DFT results

K₂TaNbO₆ (Cm, no. 8), neutral V_O (site 2 of 4), 30-atom host supercell, chemical potentials taken from the elemental phases; PBEsol; formation energy 5.7 eV
CaCu₂S₂ (112̄0) surface (P3̄m1, no. 164), 7.7 Å thick layer; r2SCAN+D4; electron affinity 2.4 eV